| crystal | space group | theory | intrinsic carrier concentration at 600 K [cm⁻³] | intrinsic carrier concentration at 900 K [cm⁻³] |
|---|---|---|---|---|
| Y2ScN3 | P-3m1 | HSE06+SOC | 3.5e+15 | 1.7e+17 |